DFT results

the aqueous cleavage of the Si-O bond of SiF3-OSi(OH)F2 (a cluster model of SiO2) by F⁻, 3 further explicit waters, etchant at 1 mol/L, associative path | ωB97M-V/C-PCM//B3LYP-D4 (remark: this method missed its lab check) | Gibbs energy of the reactant complex relative to the separated reactants (25 °C): 0.3 kJ/mol | Gibbs energy of the first intermediate relative to the separated reactants (adduct, 25 °C): -42.8 kJ/mol | Gibbs energy of the second transition state relative to the separated reactants (Si-F forms and H transfer, 25 °C): -1.4 kJ/mol | Gibbs energy of the second intermediate relative to the separated reactants (adduct, 25 °C): 1.7 kJ/mol | Gibbs energy of the third intermediate relative to the separated reactants (adduct, 25 °C): -30.0 kJ/mol | Gibbs energy of the product complex relative to the separated reactants (25 °C): -48.4 kJ/mol
the aqueous cleavage of the Si-F bond of Si(OH)3-F by water, 3 further explicit waters, in pure water, associative path | PBE0-D3(BJ)/SMD//B3LYP-D4 (remark: this method missed its lab check) | Gibbs energy of the reactant complex relative to the separated reactants (25 °C): 1.9 kJ/mol | Gibbs energy of the first transition state relative to the separated reactants (Si-O forms and 2 H transfers, 25 °C): 53.4 kJ/mol | Gibbs energy of the intermediate relative to the separated reactants (adduct, 25 °C): 41.6 kJ/mol | Gibbs energy of the second transition state relative to the separated reactants (Si-F breaks, 25 °C): 74.8 kJ/mol | Gibbs energy of the product complex relative to the separated reactants (25 °C): 19.1 kJ/mol
the aqueous oxidation of the Si-H bond of SiH2(SiH3)-H (a cluster model of silicon) by peracetic acid, 3 further explicit waters, etchant at 1 mol/L, multistep oxidation | ωB97M-V/SMD//B3LYP-D4 (remark: this method missed its lab check) | Gibbs energy of the reactant complex relative to the separated reactants (25 °C): 24.6 kJ/mol | Gibbs energy of the first transition state relative to the separated reactants (Si-O forms, 25 °C): 120.9 kJ/mol | Gibbs energy of the intermediate relative to the separated reactants (adduct, 25 °C): 101.6 kJ/mol | Gibbs energy of the second transition state relative to the separated reactants (H-O forms, Si-H breaks, O-O breaks and H transfer, 25 °C): 143.2 kJ/mol | Gibbs energy of the product complex relative to the separated reactants (25 °C): -391.8 kJ/mol
the aqueous oxidation of the Si-H bond of Si(OSiH3)3-H (a cluster model of silicon's native oxide) by H2O2 with HCl, 3 further explicit waters, etchant at 1 mol/L, its parts already together, multistep oxidation | r²SCAN-D4/SMD//B3LYP-D4 (remark: this method missed its lab check) | Gibbs energy of the reactant complex relative to the separated reactants (25 °C): 37.2 kJ/mol | Gibbs energy of the intermediate relative to the separated reactants (adduct, 25 °C): 79.4 kJ/mol | Gibbs energy of the second transition state relative to the separated reactants (H-O forms, Si-H breaks and O-O breaks, 25 °C): 85.1 kJ/mol | Gibbs energy of the product complex relative to the separated reactants (25 °C): -436.5 kJ/mol
the aqueous cleavage of the Si-N bond of Si(NHSiH3)3-NH2 (a cluster model of silicon nitride) by HF with HCl, 3 further explicit waters, etchant at 1 mol/L, its parts already together, associative path | ωB97M-V/C-PCM//B3LYP-D4 (remark: this method missed its lab check) | Gibbs energy of the reactant complex relative to the separated reactants (25 °C): -41.5 kJ/mol | Gibbs energy of the first transition state relative to the separated reactants (Si-F forms and H transfer, 25 °C): -15.5 kJ/mol | Gibbs energy of the first intermediate relative to the separated reactants (adduct, 25 °C): -54.4 kJ/mol | Gibbs energy of the second intermediate relative to the separated reactants (adduct, 25 °C): -86.6 kJ/mol | Gibbs energy of the third transition state relative to the separated reactants (Si-N breaks, 25 °C): -48.0 kJ/mol | Gibbs energy of the product complex relative to the separated reactants (25 °C): -114.3 kJ/mol
the aqueous cleavage of the Ge-Ge bond of Ge(OH)3-GeH3 (a cluster model of germanium) by water, 3 further explicit waters, in pure water, associative path | ωB97M-V/SMD//B3LYP-D4 (remark: this method missed its lab check) | Gibbs energy of the reactant complex relative to the separated reactants (25 °C): 15.0 kJ/mol | Gibbs energy of the first intermediate relative to the separated reactants (adduct, 25 °C): 90.5 kJ/mol | Gibbs energy of the second transition state relative to the separated reactants (Ge-Ge breaks, 25 °C): 156.9 kJ/mol | Gibbs energy of the second intermediate relative to the separated reactants (with the bond broken and a new group on the center, 25 °C): 155.3 kJ/mol | Gibbs energy of the third transition state relative to the separated reactants (2 H transfers, 25 °C): 160.3 kJ/mol | Gibbs energy of the product complex relative to the separated reactants (25 °C): 17.6 kJ/mol
oxidative attack of H<sub>2</sub>O<sub>2</sub> on the Si–Si bond of Si(OH)<sub>3</sub>–SiH<sub>3</sub> (a cluster representing silicon) in water, 4 further explicit waters, etchant at 1 mol/L, multistep oxidation | ωB97M-V/C-PCM//B3LYP-D4 (remark: this method missed its lab check) | Gibbs energy of the reactant complex relative to the separated reactants (25 °C): 12.7 kJ/mol | Gibbs energy of the intermediate relative to the separated reactants (adduct, 25 °C): 76.2 kJ/mol | Gibbs energy of the second transition state relative to the separated reactants (Si-O forms, Si-Si breaks, O-O breaks and 2 H transfers, 25 °C): 98.3 kJ/mol | Gibbs energy of the product complex relative to the separated reactants (25 °C): -545.2 kJ/mol
aqueous reaction of H<sub>2</sub>O<sub>2</sub> with GeH<sub>2</sub>(GeH<sub>3</sub>)-GeH<sub>3</sub> (a model cluster for germanium) that oxidizes the Ge–Ge bond, 3 further explicit waters, etchant at 1 mol/L, one-step oxidation | ωB97M-V/C-PCM//B3LYP-D4 (remark: this method missed its lab check) | Gibbs energy of the reactant complex relative to the separated reactants (25 °C): 47.3 kJ/mol | Gibbs energy of the product complex relative to the separated reactants (25 °C): -307.0 kJ/mol
F⁻-induced Si–O bond scission in the SiO<sub>2</sub> model cluster Si(OH)F<sub>2</sub>-OSi(OH)<sub>3</sub> in water, 3 further explicit waters, etchant at 1 mol/L, associative path | PBE0-D3(BJ)/SMD//B3LYP-D4 (remark: this method missed its lab check) | Gibbs energy of the reactant complex relative to the separated reactants (25 °C): -18.7 kJ/mol | Gibbs energy of the first transition state relative to the separated reactants (Si-F forms, 25 °C): 9.4 kJ/mol | Gibbs energy of the first intermediate relative to the separated reactants (adduct, 25 °C): -25.3 kJ/mol | Gibbs energy of the second transition state relative to the separated reactants (Si-O forms, 25 °C): 15.8 kJ/mol | Gibbs energy of the second intermediate relative to the separated reactants (adduct, 25 °C): 12.1 kJ/mol | Gibbs energy of the third transition state relative to the separated reactants (Si-O breaks and 3 H transfers, 25 °C): 45.3 kJ/mol
neutral Ge–Si bond hydrolysis in GeH<sub>3</sub>–SiH<sub>3</sub> (SiGe cluster model) in water, 3 further explicit waters, in pure water, direct path with no adduct | PBE0-D3(BJ)/SMD//B3LYP-D4 (remark: this method missed its lab check) | Gibbs energy of the reactant complex relative to the separated reactants (25 °C): 20.5 kJ/mol | Gibbs energy of the first transition state relative to the separated reactants (Ge-O forms and Ge-Si breaks, 25 °C): 194.1 kJ/mol | Gibbs energy of the intermediate relative to the separated reactants (with the bond broken and a new group on the center, 25 °C): 173.2 kJ/mol | Gibbs energy of the product complex relative to the separated reactants (25 °C): 27.6 kJ/mol
breaking of the Si-C bond in a cluster model of SiC or SiCO, Si(CH<sub>2</sub>SiH<sub>3</sub>)<sub>2</sub>F-CH<sub>2</sub>SiH<sub>3</sub>, through acid hydrolysis with H<sub>3</sub>O⁺ in water, 3 further explicit waters, etchant at 1 mol/L, direct path with no adduct | PBE0-D3(BJ)/SMD//B3LYP-D4 (remark: this method missed its lab check; probably too high, as the hydronium must stay beside the bond) | Gibbs energy of the reactant complex relative to the separated reactants (25 °C): 38.2 kJ/mol | Gibbs energy of the first transition state relative to the separated reactants (2 H transfers, 25 °C): 163.9 kJ/mol | Gibbs energy of the intermediate relative to the separated reactants (with the bond whole, 25 °C): 158.7 kJ/mol | Gibbs energy of the product complex relative to the separated reactants (25 °C): -41.3 kJ/mol
Si–N bond cleavage by aqueous OH⁻ in the silicon nitride cluster model Si(NH<sub>2</sub>)(OH)<sub>2</sub>-NH<sub>2</sub>, 3 further explicit waters, etchant at 1 mol/L, associative path | PBE0-D3(BJ)/SMD//B3LYP-D4 (remark: this method missed its lab check) | Gibbs energy of the reactant complex relative to the separated reactants (25 °C): -2.7 kJ/mol | Gibbs energy of the first transition state relative to the separated reactants (Si-O forms and H transfer, 25 °C): 51.4 kJ/mol | Gibbs energy of the first intermediate relative to the separated reactants (adduct, 25 °C): 25.7 kJ/mol | Gibbs energy of the second transition state relative to the separated reactants (H transfer, 25 °C): 33.8 kJ/mol | Gibbs energy of the second intermediate relative to the separated reactants (adduct, 25 °C): 12.7 kJ/mol | Gibbs energy of the third transition state relative to the separated reactants (H transfer, 25 °C): 18.6 kJ/mol
Si–F bond rupture in liquid water by H2O attack on Si(SiH<sub>3</sub>)<sub>3</sub>–F (a model cluster for halogen-etched Si), 6 further explicit waters, in pure water, associative path | PBE0-D3(BJ)/SMD//B3LYP-D4 (remark: this method missed its lab check) | Gibbs energy of the reactant complex relative to the separated reactants (25 °C): 23.1 kJ/mol | Gibbs energy of the intermediate relative to the separated reactants (adduct, 25 °C): 31.8 kJ/mol | Gibbs energy of the second transition state relative to the separated reactants (Si-F breaks and H transfer, 25 °C): 56.9 kJ/mol | Gibbs energy of the product complex relative to the separated reactants (25 °C): 12.6 kJ/mol
aqueous cleavage of the Ge-Ge bond of Ge(GeH3)(OH)2-GeH3 (a cluster model of germanium) by acid hydrolysis with H3O⁺, 3 further explicit waters, etchant at 1 mol/L, direct path with no adduct | r²SCAN-D4/SMD//B3LYP-D4 (remark: this method missed its lab check; probably too high, as the hydronium must stay beside the bond) | Gibbs energy of the reactant complex relative to the separated reactants (25 °C): 12.3 kJ/mol | Gibbs energy of the transition state relative to the separated reactants (Ge-O forms, Ge-Ge breaks and H transfer, 25 °C): 166.2 kJ/mol | Gibbs energy of the product complex relative to the separated reactants (25 °C): 14.8 kJ/mol
the aqueous cleavage of the Ga-P bond of GaCl2(H2O)-PH2 (a cluster model of GaP) by OH⁻, 3 further explicit waters, etchant at 1 mol/L, hydrolysis | ωB97M-V/C-PCM//B3LYP-D4 (remark: this method missed its lab check; includes the metal's uptake of water; the metal may hold too few waters) | Gibbs energy of the reactant complex relative to the separated reactants (25 °C): -80.8 kJ/mol | Gibbs energy of the transition state relative to the separated reactants (Ga-O forms, Ga-P breaks and H transfer, 25 °C): 25.3 kJ/mol | Gibbs energy of the product complex relative to the separated reactants (25 °C): -88.0 kJ/mol
HF-induced splitting of Y(OH)<sub>2</sub>(H<sub>2</sub>O)-OY(OH)<sub>2</sub>(H<sub>2</sub>O) (Y<sub>2</sub>O<sub>3</sub> model cluster) at its Y–O bond with H<sub>3</sub>O⁺ as co-reactant under aqueous conditions, 3 further explicit waters, etchant at 1 mol/L, its parts already together, a path on which the metal first binds the new group | r²SCAN-D4/SMD//B3LYP-D4 (remark: this method missed its lab check; includes the metal's uptake of water; the metal may hold too few waters; forms with a further bridge, which can be much lower, were left out) | Gibbs energy of the reactant complex relative to the separated reactants (25 °C): -173.7 kJ/mol | Gibbs energy of the first transition state relative to the separated reactants (Y-F forms, 25 °C): -154.1 kJ/mol | Gibbs energy of the first intermediate relative to the separated reactants (with the bond whole and a new group other than water on the metal, 25 °C): -183.0 kJ/mol | Gibbs energy of the second transition state relative to the separated reactants (2 H transfers, 25 °C): -165.6 kJ/mol | Gibbs energy of the second intermediate relative to the separated reactants (with the bond whole and a new group other than water on the metal, 25 °C): -160.2 kJ/mol | Gibbs energy of the product complex relative to the separated reactants (25 °C): -154.5 kJ/mol
the aqueous cleavage of the Si-O bond of Si(NH2)3-OSiH3 (a cluster model of silicon oxynitride) by F⁻, 3 further explicit waters, etchant at 1 mol/L, associative path | LC-ωPBE-D3(BJ)/SMD//B3LYP-D4 (remark: this method missed its lab check) | Gibbs energy of the reactant complex relative to the separated reactants (25 °C): 36.1 kJ/mol | Gibbs energy of the first transition state relative to the separated reactants (Si-F forms, 25 °C): 58.8 kJ/mol | Gibbs energy of the intermediate relative to the separated reactants (adduct, 25 °C): 34.9 kJ/mol | Gibbs energy of the second transition state relative to the separated reactants (Si-O breaks, 25 °C): 77.6 kJ/mol | Gibbs energy of the product complex relative to the separated reactants (25 °C): 17.1 kJ/mol
aqueous cleavage of the Ge-H bond of GeH(GeH3)2-H (a cluster model of germanium) by water (helped by H3PO4), 3 further explicit waters, etchant at 1 mol/L, direct path with no adduct | PBE0-D3(BJ)/SMD//B3LYP-D4 (remark: this method missed its lab check; a structure keeps a stray imaginary mode) | Gibbs energy of the reactant complex relative to the separated reactants (25 °C): 19.9 kJ/mol
aqueous cleavage of the Si-Si bond of Si(OH)-Si at a corner of a ten-atom cage cut from silicon and capped with H, as on a (111) face (a cluster model of silicon) by HF, 3 further explicit waters, etchant at 1 mol/L, associative path | r²SCAN-D4/SMD//B3LYP-D4 (remark: this method missed its lab check) | Gibbs energy of the reactant complex relative to the separated reactants (25 °C): 15.8 kJ/mol | Gibbs energy of the first intermediate relative to the separated reactants (adduct, 25 °C): 55.8 kJ/mol | Gibbs energy of the second intermediate relative to the separated reactants (with the bond broken and a new group on the center, 25 °C): 78.8 kJ/mol | Gibbs energy of the third transition state relative to the separated reactants (2 H transfers, 25 °C): 72.2 kJ/mol | Gibbs energy of the product complex relative to the separated reactants (25 °C): -57.1 kJ/mol
splitting of the silicon–hydrogen bond of Si(SiH<sub>3</sub>)F<sub>2</sub>–H (a cluster mimicking silicon) by HF dissolved in water, 3 further explicit waters, etchant at 1 mol/L, associative path | ωB97M-V/SMD//B3LYP-D4 (remark: this method missed its lab check) | Gibbs energy of the reactant complex relative to the separated reactants (25 °C): 19.6 kJ/mol | Gibbs energy of the first transition state relative to the separated reactants (Si-F forms and H transfer, 25 °C): 22.7 kJ/mol | Gibbs energy of the intermediate relative to the separated reactants (adduct, 25 °C): 12.1 kJ/mol | Gibbs energy of the second transition state relative to the separated reactants (Si-H breaks and H transfer, 25 °C): 51.4 kJ/mol | Gibbs energy of the product complex relative to the separated reactants (25 °C): -74.9 kJ/mol
the aqueous cleavage of the Sn-O bond of Sn(OH)3-OSn(OH)3 (a cluster model of SnO2) by acid hydrolysis with H3O⁺, 1 further explicit water, etchant at 1 mol/L, hydrolysis | ωB97M-V/C-PCM//B3LYP-D4 (remark: this method missed its lab check; includes the metal's uptake of water; the metal may hold too few waters; with so few waters the separated reactants lie too high, so the etchant seems too reactive; forms with a further bridge, which can be much lower, were left out) | Gibbs energy of the reactant complex relative to the separated reactants (25 °C): -58.1 kJ/mol | Gibbs energy of the transition state relative to the separated reactants (Sn-O breaks, 25 °C): -11.7 kJ/mol | Gibbs energy of the product complex relative to the separated reactants (25 °C): -4.3 kJ/mol
neutral Sc–O bond hydrolysis in Sc(OH)<sub>2</sub>(H<sub>2</sub>O)–OSc(OH)<sub>2</sub>(H<sub>2</sub>O) (Sc<sub>2</sub>O<sub>3</sub> cluster model) in water, 3 further explicit waters, in pure water, hydrolysis | PBE0-D3(BJ)/SMD//B3LYP-D4 (remark: this method missed its lab check; includes the metal's uptake of water; the metal may hold too few waters; forms with a further bridge, which can be much lower, were left out) | Gibbs energy of the reactant complex relative to the separated reactants (25 °C): -40.1 kJ/mol | Gibbs energy of the transition state relative to the separated reactants (Sc-O breaks, 25 °C): -5.1 kJ/mol | Gibbs energy of the product complex relative to the separated reactants (25 °C): -23.1 kJ/mol
Sn-N bond-breaking reaction in wet etching of an oxidized tin nitride surface (modeled as the cluster Sn(OH)<sub>3</sub>-NHSn(OH)<sub>3</sub>) by aqueous OH⁻, 3 further explicit waters, etchant at 1 mol/L, hydrolysis | PBE0-D3(BJ)/SMD//B3LYP-D4 (remark: this method missed its lab check; includes the metal's uptake of water; the metal may hold too few waters; forms with a further bridge, which can be much lower, were left out) | Gibbs energy of the reactant complex relative to the separated reactants (25 °C): -121.3 kJ/mol | Gibbs energy of the transition state relative to the separated reactants (Sn-N breaks, 25 °C): -70.7 kJ/mol | Gibbs energy of the product complex relative to the separated reactants (25 °C): -120.8 kJ/mol
Si-Cl bond cleavage in Si(SiH<sub>3</sub>)<sub>3</sub>-Cl (cluster model of halogen-etched Si) by aqueous HF<sub>2</sub>⁻, 3 further explicit waters, etchant at 1 mol/L, direct path with no adduct | PBE0-D3(BJ)/SMD//B3LYP-D4 (remark: this method missed its lab check) | Gibbs energy of the reactant complex relative to the separated reactants (25 °C): 28.3 kJ/mol | Gibbs energy of the product complex relative to the separated reactants (25 °C): -16.9 kJ/mol
silicon–carbon bond cleavage by HF under aqueous conditions for SiC or SiCO modeled as the cluster Si(OH)<sub>2</sub>F-CH<sub>2</sub>SiH<sub>3</sub>, 3 further explicit waters, etchant at 1 mol/L, direct path with no adduct | r²SCAN-D4/SMD//B3LYP-D4 (remark: this method missed its lab check) | Gibbs energy of the reactant complex relative to the separated reactants (25 °C): 12.3 kJ/mol | Gibbs energy of the transition state relative to the separated reactants (Si-F forms, Si-C breaks and 3 H transfers, 25 °C): 138.7 kJ/mol | Gibbs energy of the product complex relative to the separated reactants (25 °C): -77.3 kJ/mol
HF attack on a GeH<sub>2</sub>(OH)-SGeH<sub>3</sub> cluster representing GeS<sub>2</sub> with Ge–S bond rupture in aqueous medium, 3 further explicit waters, etchant at 1 mol/L, associative path | PBE0-D3(BJ)/SMD//B3LYP-D4 (remark: this method missed its lab check) | Gibbs energy of the reactant complex relative to the separated reactants (25 °C): 17.2 kJ/mol | Gibbs energy of the first transition state relative to the separated reactants (Ge-F forms and 2 H transfers, 25 °C): 52.7 kJ/mol | Gibbs energy of the intermediate relative to the separated reactants (adduct, 25 °C): 52.1 kJ/mol | Gibbs energy of the second transition state relative to the separated reactants (Ge-S breaks and H transfer, 25 °C): 67.1 kJ/mol | Gibbs energy of the product complex relative to the separated reactants (25 °C): 40.9 kJ/mol
aqueous cleavage of the P-O bond of [PH(O)2-OCH2CH3]⁻ by OH⁻, 3 further explicit waters, etchant at 1 mol/L, associative path | ωB97M-V/SMD//B3LYP-D4 (remark: this method missed its lab check; continuum solvation is poor at so high a charge) | Gibbs energy of the reactant complex relative to the separated reactants (25 °C): 27.2 kJ/mol | Gibbs energy of the intermediate relative to the separated reactants (adduct, 25 °C): 117.1 kJ/mol | Gibbs energy of the product complex relative to the separated reactants (25 °C): -21.9 kJ/mol
Si-Ge bond oxidation by H<sub>2</sub>O<sub>2</sub> + HF in water (SiGe, cluster model SiH<sub>2</sub>(GeH<sub>3</sub>)-GeH<sub>3</sub>), 3 further explicit waters, etchant at 1 mol/L, its parts already together, one-step oxidation | ωB97M-V/C-PCM//B3LYP-D4 (remark: this method missed its lab check) | Gibbs energy of the reactant complex relative to the separated reactants (25 °C): 43.6 kJ/mol | Gibbs energy of the transition state relative to the separated reactants (Si-O forms, Ge-O forms, Si-Ge breaks, O-O breaks and 4 H transfers, 25 °C): 140.2 kJ/mol | Gibbs energy of the product complex relative to the separated reactants (25 °C): -390.4 kJ/mol
Ge-Ge bond cleavage by HF in the germanium cluster model GeH(GeH<sub>3</sub>)(OH)-GeH<sub>3</sub> in water, 3 further explicit waters, etchant at 1 mol/L, direct path with no adduct | PBE0-D3(BJ)/SMD//B3LYP-D4 (remark: this method missed its lab check) | Gibbs energy of the reactant complex relative to the separated reactants (25 °C): 14.1 kJ/mol | Gibbs energy of the transition state relative to the separated reactants (Ge-F forms, Ge-Ge breaks and 2 H transfers, 25 °C): 135.8 kJ/mol | Gibbs energy of the product complex relative to the separated reactants (25 °C): 19.1 kJ/mol
aqueous cleavage of the Si-O bond of Si(OSi(OH)3)(OH)2-OSi(OH)3 (a cluster model of SiO2) by acid hydrolysis with H3O⁺, 3 further explicit waters, etchant at 1 mol/L, associative path | ωB97M-V/SMD//B3LYP-D4 (remark: this method missed its lab check; probably too high, as the hydronium must stay beside the bond) | Gibbs energy of the reactant complex relative to the separated reactants (25 °C): 23.1 kJ/mol | Gibbs energy of the first transition state relative to the separated reactants (Si-O forms, 25 °C): 74.5 kJ/mol | Gibbs energy of the intermediate relative to the separated reactants (adduct, 25 °C): 72.3 kJ/mol | Gibbs energy of the second transition state relative to the separated reactants (Si-O breaks and 2 H transfers, 25 °C): 82.8 kJ/mol | Gibbs energy of the product complex relative to the separated reactants (25 °C): 49.8 kJ/mol
the aqueous cleavage of the Si-O bond of SiH3-OSiH3 (a cluster model of hydrogen silsesquioxane) by HF2⁻, 3 further explicit waters, etchant at 1 mol/L, associative path | r²SCAN-D4/SMD//B3LYP-D4 (remark: this method missed its lab check) | Gibbs energy of the reactant complex relative to the separated reactants (25 °C): 31.6 kJ/mol | Gibbs energy of the first transition state relative to the separated reactants (Si-F forms and 2 H transfers, 25 °C): 56.2 kJ/mol | Gibbs energy of the intermediate relative to the separated reactants (adduct, 25 °C): 30.5 kJ/mol | Gibbs energy of the second transition state relative to the separated reactants (Si-O breaks and 2 H transfers, 25 °C): 36.0 kJ/mol | Gibbs energy of the product complex relative to the separated reactants (25 °C): 7.1 kJ/mol
aqueous cleavage of the Sb-O bond of Sb(OH)2-OSb(OH)2 (a cluster model of the native oxide of a III-V compound of Sb) by HCl, 3 further explicit waters, etchant at 1 mol/L, its parts already together, associative path | LC-ωPBE-D3(BJ)/SMD//B3LYP-D4 (remark: this method missed its lab check) | Gibbs energy of the reactant complex relative to the separated reactants (25 °C): 1.5 kJ/mol | Gibbs energy of the first intermediate relative to the separated reactants (adduct, 25 °C): 10.2 kJ/mol | Gibbs energy of the second transition state relative to the separated reactants (H transfer, 25 °C): 11.7 kJ/mol | Gibbs energy of the second intermediate relative to the separated reactants (adduct, 25 °C): -6.6 kJ/mol | Gibbs energy of the product complex relative to the separated reactants (25 °C): -2.4 kJ/mol